Calculated properties

TiSi2O6 (P4_2/mnm), temperature: 300
functional: Boltzmann equation in PET-MAD, on a structure that the potential relaxed and DFT didn't
κ_C/(κ_P + κ_C) at 300 K (phonon BTE, ML potential): 6.51 %
τ_4ph⁻¹/τ_tot⁻¹ for heat-carrying phonons at T = 300 K (machine-learned potential, Boltzmann equation): 4.4 %
mean free path above which phonons carry half of the heat at 300 K (Boltzmann transport, machine-learned potential): 19.7 nm
aa component of the lattice thermal conductivity tensor at 300 K (phonon Boltzmann equation, ML interatomic potential): 14.24 W/mK
b-axis lattice thermal conductivity at 300 K (machine-learned interatomic potential, phonon BTE): 14.24 W/mK
c-axis lattice thermal conductivity at 300 K from the Boltzmann transport equation with a machine-learned potential: 17.59 W/mK